When an In atom (neighbours O at 2.04, 2.11, 2.11, 2.14 and 2.17 Å; nearest metal In at 3.10 Å; 2.07 Å from the defect) at an O vacancy (charge +2; the missing O was bonded to 3 In; nearest metals In at 2.1 Å, In at 2.1 Å, In at 2.3 Å, In at 3.5 Å and In at 3.6 Å) in amorphous In$_{2}$O$_{3}$ is calculated with LAK ΔSCF on r2SCAN geometries (remark: not checked against measurements; a learned potential made the glass; includes a lasting rearrangement of the glass; without the cell's charged background, about 0.2 eV higher per unit of positive charge), the core-level In 3d binding-energy shift (relative to its element's mean in the defect-free film) is -0.19 eV.
When an isolated pair of neutral Ta atoms (lowest electronic state found, relative to the separate atoms) is calculated with scalar-relativistic Hartree-Fock (remark: not checked against measurements), the interaction energy (0.9 Å apart) is 439.0 eV and the interaction energy (1 Å apart) is 260.7 eV.
We ran r²SCAN on interstitial F at the NiAl(110)/O-terminated α-quartz SiO$_{2}$(0001) interface (solute at the most stable interstitial site, one per 1.74 nm², 15:8 coincidence cell, 30° rotation, SiO$_{2}$ strained by 2.9% and 0.8%) (remark: not checked against measurements; an idealized interface, with no sites tried inside the SiO2; the partner has distorted) and found that its segregation energy from an interstitial site in bulk NiAl (negative if bound) is -4.24 eV.
When an In atom (bonded to 6 O at 2.05 to 2.27 Å) in amorphous multicomponent oxide with In, Ga and Zn cations in a mole ratio of 4:1:1 (defect-free quenched configuration #2) is calculated with r²SCAN (remark: such values missed their lab check, which had only other elements; a learned potential made the glass), the quadrupole coupling C_Q of ¹¹⁵In is -133 MHz and the field-gradient asymmetry η is 0.41.